Calculated properties

Calculations on aqueous-phase scission of the cadmium–selenium bond in Cd(OH)(H2O)2-SeH (a molecular model for CdSe) by the OH⁻ ion (3 further explicit waters, etchant at 1 mol/L, hydrolysis) with ωB97M-V/SMD//B3LYP-D4 (remark: this method missed its lab check; the change with temperature is unreliable; the metal has fewer neighbors than in many solids, so may react far more easily than its film; the metal may hold too few waters; ωB97M-V's barriers on metals are below measured ones) yield a ΔG‡(80 °C, largest rise from reactants or any earlier minimum) of 57.5 kJ/mol and a lg(k/s⁻¹) per bond from Eyring theory at 80 °C and c(etchant) = 1 mol/L of 4.4.
Calculations on Si-H bond breaking by aqueous OH⁻ etchant on silicon (SiH(SiH3)F-H cluster model) (3 further explicit waters, etchant at 1 mol/L, associative path) with ωB97M-V/SMD//B3LYP-D4 (remark: this method missed its lab check; the change with temperature is unreliable; another path, with a much lower barrier, may be taken instead; rough, as its top isn't a saddle) yield a ΔG‡(80 °C, largest rise from reactants or any earlier minimum) of 41.8 kJ/mol and a lg(k/s⁻¹) per bond from Eyring theory at 80 °C and c(etchant) = 1 mol/L of 6.7.
Calculations on the aqueous WO2(OH)-OWO2OH + HF reaction (W–O cleavage, WO3 cluster model) (3 further explicit waters, etchant at 1 mol/L, a path on which the metal first binds the new group) with ωB97M-V/SMD//B3LYP-D4 (remark: this method missed its lab check; the change with temperature is unreliable; the metal has fewer neighbors than in many solids, so may react far more easily than its film; the metal may hold too few waters; ωB97M-V's barriers on metals are below measured ones; forms with a further bridge, which can be much lower, were left out) yield a ΔG‡(80 °C, largest rise from reactants or any earlier minimum) of 57.5 kJ/mol and a lg(k/s⁻¹) per bond from Eyring theory at 80 °C and c(etchant) = 1 mol/L of 4.4.
With ωB97M-V/SMD//B3LYP-D4, we obtain for aqueous-phase rupture of the Ge–O linkage in Ge(OH)3-OSiH3, a cluster mimicking the oxide on SiGe, by the HF2⁻ anion (no further explicit waters, etchant at 1 mol/L, associative path) (remark: this method missed its lab check; the change with temperature is unreliable; with so few waters the barrier may be far off) a ΔG‡(80 °C, largest rise from reactants or any earlier minimum) of 30.2 kJ/mol and a lg(k/s⁻¹) per bond from Eyring theory at 80 °C and c(etchant) = 1 mol/L of 8.4.
With ωB97M-V/SMD//B3LYP-D4, we obtain for the aqueous cleavage of the Si-N bond of Si(CH3)3-NHSiH3 (a cluster model of SiCN) by F⁻ with NH4⁺ (3 further explicit waters, etchant at 1 mol/L, its parts already together, associative path) (remark: this method missed its lab check; the change with temperature is unreliable; ωB97M-V's Si-N barriers are far below those from measured etch rates) a ΔG‡(80 °C, largest rise from reactants or any earlier minimum) of 79.4 kJ/mol and a lg(k/s⁻¹) per bond from Eyring theory at 80 °C and c(preassociated etchant) = 1 mol/L of 1.1.
With ωB97M-V/SMD//B3LYP-D4, we obtain for acid hydrolysis of the Si–O bond in the low-k organosilicate cluster model Si(CH3)(OH)2-OSiH3 by aqueous H3O⁺ (2 further explicit waters, etchant at 1 mol/L, associative path) (remark: this method missed its lab check; the change with temperature is unreliable; probably too high, as the hydronium must stay beside the bond) a ΔG‡(80 °C, largest rise from reactants or any earlier minimum) of 96.7 kJ/mol, a lg(k/s⁻¹) per bond from Eyring theory at 80 °C and c(etchant) = 1 mol/L of -1.4, a ΔG‡(160 °C, largest rise from reactants or any earlier minimum) of 111.0 kJ/mol and a lg(k/s⁻¹) per bond from Eyring theory at 160 °C and c(etchant) = 1 mol/L of -0.4.
Calculations on the aqueous cleavage of the Si-O bond of SiF-O at a corner of the cube Si8O12, whose other corners bear H (a cluster model of SiO2) by acid hydrolysis with H3O⁺ (3 further explicit waters, etchant at 1 mol/L, associative path) with ωB97M-V/SMD//B3LYP-D4 (remark: this method missed its lab check; the change with temperature is unreliable; probably too high, as the hydronium must stay beside the bond) yield a ΔG‡(80 °C, largest rise from reactants or any earlier minimum) of 119.1 kJ/mol, a lg(k/s⁻¹) per bond from Eyring theory at 80 °C and c(etchant) = 1 mol/L of -4.7, a ΔG‡(160 °C, largest rise from reactants or any earlier minimum) of 136.3 kJ/mol and a lg(k/s⁻¹) per bond from Eyring theory at 160 °C and c(etchant) = 1 mol/L of -3.5.
With ωB97M-V/SMD//B3LYP-D4, we obtain for Si-N scission by HO2⁻(aq) (no O-O scission in the anion, SiCN modeled as the cluster Si(CH2SiH3)(OH)2-NHSiH3) (3 further explicit waters, etchant at 1 mol/L, associative path) (remark: this method missed its lab check; the change with temperature is unreliable; ωB97M-V's Si-N barriers are far below those from measured etch rates) a ΔG‡(80 °C, largest rise from reactants or any earlier minimum) of 63.6 kJ/mol and a lg(k/s⁻¹) per bond from Eyring theory at 80 °C and c(etchant) = 1 mol/L of 3.5.